Calculated properties

When an ultrathin sheet of hafnium zirconium tin sulfide (HfZrSnS6) (R3, rhombohedral) (layer count 2) is calculated with optB88-vdW, the calculated electronic band gap is 0.78 eV.
When the Sc-Hf-Cu compound Sc4HfCu5 (P4/mmm, tetragonal) is calculated with r²SCAN+SOC (remark: doubtful: it includes the strain energy of another functional's geometry), the formation energy per atom is -0.25 eV per atom.
We ran PBEsol on a Zr substitutional on Gd (ZrGd) in pyrochlore Gd2Sn2O7 (1 of 8 replaced) (remark: doubtful) and found that its net spin magnetization integrated over the cell is 48.13 μB and its largest atomic spin magnetic moment is 6.814 μB.
When the (11-20) surface of Ir2Cu3Al3 (P3m1) (8.3 Å film) is calculated with HSE06, the mean density of states in a window of roughly ±0.2 eV centred on E_F is 0.282 states/eV per atom.
When a Mo substitutional on Co (MoCo) in B2 CoSi (1 of 16 replaced) is calculated with PBEsol, the mean density of states in a window of roughly ±0.4 eV centred on E_F is 0.626 states/eV per atom, the electron spin polarization in an energy window around E_F is -27.19 %, the net spin magnetization integrated over the cell is 7.131 μB and the largest atomic spin magnetic moment is 0.781 μB.
When LaCoPoO6 (P312, trigonal) is calculated with PBEsol, the length of lattice vector a is 5.209 angstrom, the unit-cell parameter c is 5.171 angstrom, the calculated density is 6.871 g/cm^3, the average nearest-neighbor distance ⟨d_NN⟩ is 1.964 angstrom and the shortest interatomic distance d_min is 1.879 angstrom.
We ran LDA on the (001) surface plane of Ir-Pt compound IrPt8 (I4/mmm, tetragonal) (5.8 Å thick) and found that its calculated electronic band gap is 0.00 eV.
We ran N12 on BiNbO4 (P-1) (remark: doubtful: it includes the strain energy of another functional's geometry) and found that its formation energy per atom is -2.14 eV per atom.
We ran r²SCAN+rVV10 on neutral antisite Rh on the Zn sublattice (RhZn) in Rh-Zn-Ga compound RhZn2Ga (P4/mmm, tetragonal) (supercell size: 32 atoms, reference: pure elements) and found that its defect formation energy is -1.19 eV.
We ran MACE-MPA-0 (machine-learned potential) on TaTe2Se2 (Pma2) and found that its cell volume per atom is 26.5 Å3/atom.
When a Si substitutional on P (SiP) in Fe2P2O7 (C2/m, monoclinic) (1 of 6 replaced) is calculated with PBEsol (remark: doubtful: the cells may differ in a second way, such as a distortion that only some of them made, so their differences needn't come from the stated change), the ΔE_sub is -1.76 eV.
We ran PET-OMat-S (machine-learned potential) on Sb substituting for Ti in LiNbO3-type MgTiO3 (R3c) (1 in 8) and found that its ΔE_sub is 5.28 eV.